tetragonal Nb3Si2 (100)/cubic Mo3Ge (100) by r²SCAN+rVV10 → interface separation energy 4.42 J/m^2, shortest interfacial contact distance 2.47 Å, contact potential difference (CPD) -0.618 eV
film of trigonal Se (10-10) on hexagonal GaN (10-10) by r²SCAN+rVV10 with HSE06 band edges → VBM of Se relative to GaN 1.40 eV, CBM of Se relative to GaN -0.224 eV
monoclinic NiPS3 (001)/hexagonal MoSe2 (0001) by r²SCAN+rVV10 → interface separation energy 0.335 J/m^2, shortest interfacial contact distance 3.72 Å, interfacial dipole -0.126 eV
fcc Al (100)/Pu2C3-type Y2C3 (100) by r²SCAN+rVV10 → interface separation energy 1.74 J/m^2, shortest interfacial contact distance 2.03 Å, contact potential difference (CPD) 1.40 eV
P63/mmc Ti2AlC(0001) on F-43m SiC(111)B by r²SCAN+rVV10 (remark: this method failed a lab check: work of separation) → interface separation energy 6.46 J/m^2
monolayer BiOI on Pb(111) by r²SCAN+rVV10 with HSE06 band edges (remark: this method failed a lab check: a barrier's change between two contacts, against spectra) → electron injection barrier -0.470 eV, hole injection barrier 2.53 eV
orthorhombic ThS2 (001) contacted by tetragonal TiAl (101), lattice match 2 by r²SCAN+rVV10 with HSE06 band edges (remark: this method failed a lab check: a barrier's change between two metals on one substrate) → electron injection barrier -0.144 eV, hole injection barrier 1.79 eV
Tc3Ti deposited on HfO2 by r²SCAN with HSE06 band edges (remark: a learned potential made the glass; doubtful) → hole injection barrier 3.88 eV
Pm-3m TbMg(100) on I-42d CaGeN2(001) by r²SCAN+rVV10 → shortest interfacial contact distance 2.22 Å, interfacial dipole 0.168 eV
P-6m2 WC(10-11) on Cc Ga2Se3(010) by r²SCAN+rVV10 (remark: this method failed a lab check: work of separation) → interface separation energy 1.99 J/m^2
cubic CaTe (100)/orthorhombic BaTiO3 (100) by r²SCAN+rVV10 → interface separation energy 0.664 J/m^2, shortest interfacial contact distance 2.38 Å, interfacial dipole 0.323 eV
anti-CdI2-type Ta2C by DFT (r2SCAN) → calculated density 14.99 g/cm^3, crystal binding energy relative to isolated atoms 8.54 eV/atom, DOS at EF 0.21 per eV per atom [lab value: density 15.1 g/cm³ (298 K); Ta2C (hexagonal): cohesive energy 8.58 eV per atom (atomization energy from thermochemical data at 298 K)]
hexagonal K3Sb (0001)/hexagonal WSe2 (0001) by r²SCAN+rVV10 → interface separation energy 0.338 J/m^2, shortest interfacial contact distance 3.16 Å, interfacial dipole -1.74 eV
film of cubic GaAs (111)B on trigonal MgO2H2 (0001) by r²SCAN+rVV10 with HSE06 band edges → VBM of GaAs relative to MgO2H2 4.24 eV, CBM of GaAs relative to MgO2H2 -1.00 eV
VZr deposited on ZrO2 by DFT (r2SCAN) (remark: a learned potential made the glass; this method failed a lab check: effective work function on HfO₂) → EWF 3.75 eV
film of rhombohedral CsICl2 (10-11) on tetragonal HgCdTe2 (112) [zincblende (110)] by r²SCAN+rVV10 with HSE06 band edges → VBM of CsICl2 relative to HgCdTe2 -1.54 eV, CBM of CsICl2 relative to HgCdTe2 1.23 eV
β-Al0.75In0.25GaO3/β-AlIn0.5Ga0.5O3 on β-Ga2O3(010) by a dielectric-dependent hybrid with spin–orbit coupling → CBM of β-AlIn0.5Ga0.5O3 relative to β-Al0.75In0.25GaO3 -0.469 eV, theoretical energy gap of β-Al0.75In0.25GaO3 5.54 eV, theoretical energy gap of β-AlIn0.5Ga0.5O3 5.14 eV
tetragonal TiAl3 (001)/sodalite-type Ca4Al6O13 (100) by r²SCAN+rVV10 → shortest interfacial contact distance 1.87 Å, interfacial dipole 1.18 eV
P4/nmm TaMoN(001) on F-43m CdSe(100) by r²SCAN+rVV10 with HSE06 band edges (remark: this method failed a lab check: a barrier's change between two metals on one substrate) → electron injection barrier -0.640 eV, hole injection barrier 2.03 eV
Pnnm OsAs2(101) on Pnnm RuAs2(101) by r²SCAN+rVV10 with HSE06 band edges → VBM of OsAs2 relative to RuAs2 0.000747 eV, CBM of OsAs2 relative to RuAs2 0.257 eV
rhombohedral MgTiO3 (01-12)/hexagonal WSe2 (0001), lattice match 2 by r²SCAN+rVV10 → interface separation energy 0.413 J/m^2, shortest interfacial contact distance 3.00 Å, interfacial dipole 0.190 eV
orthorhombic Sb2Se3 (100) contacted by cubic Ba3SnO (100) by r²SCAN+rVV10 with HSE06 band edges (remark: this method failed a lab check: a barrier's change between two metals on one substrate) → electron injection barrier 0.0712 eV, hole injection barrier 1.27 eV
film of cubic BaO (100) on tetragonal Zn3P2 (001) by r²SCAN+rVV10 with HSE06 band edges → VBM of BaO relative to Zn3P2 -3.07 eV, CBM of BaO relative to Zn3P2 -1.01 eV
SiP2 bilayer by r²SCAN+rVV10 → separation work 0.279 J/m^2, shear stiffness per unit area 11.8 GPa/nm, z_min(upper-layer nuclei) − z_max(lower-layer nuclei) 1.62 Å
rhombohedral BaTiO3 (11-20)/cubic SrZrO3 (110) by r²SCAN+rVV10 → interface separation energy 2.74 J/m^2, shortest interfacial contact distance 2.04 Å, interfacial dipole -0.117 eV
delafossite PtCoO2 (11-20)/trirutile MgSb2O6 (100) by r²SCAN+rVV10 (remark: this method failed a lab check: work of separation) → interface separation energy 1.37 J/m^2
film of tetragonal SnO2 (110) on hexagonal ZnO (10-10) by r²SCAN+rVV10 with HSE06 band edges → VBM of SnO2 relative to ZnO -1.29 eV, CBM of SnO2 relative to ZnO -0.960 eV [lab value: the interface of ZnO with SnO2: valence band offset 0 eV (in size)]
P-3m1 ZrTe2(0001) on Amm2 BaTiO3(100) by r²SCAN+rVV10 with HSE06 band edges (remark: this method failed a lab check: a barrier's change between two metals on one substrate) → electron injection barrier 2.82 eV, hole injection barrier 0.693 eV
orthorhombic CaZrO3 (001)/orthorhombic Sr2Nb2O7 (010) by r²SCAN+rVV10 → interface separation energy 1.12 J/m^2, shortest interfacial contact distance 2.33 Å, interfacial dipole -0.0799 eV
cubic CsPbBr3 (110)/cubic BaSnO3 (110), lattice match 2 by r²SCAN+rVV10 → interface separation energy 0.918 J/m^2, shortest interfacial contact distance 2.47 Å, interfacial dipole 1.13 eV
orthorhombic SrZrO3 (010) contacted by hexagonal WN (10-10) by r²SCAN+rVV10 with HSE06 band edges (remark: this method failed a lab check: a barrier's change between two metals on one substrate) → electron injection barrier 2.08 eV, hole injection barrier 3.23 eV
P-421m BaTe3(001) on F-43m TiNiSn(100) by r²SCAN+rVV10 with HSE06 band edges → VBM of BaTe3 relative to TiNiSn -0.493 eV, CBM of BaTe3 relative to TiNiSn 0.294 eV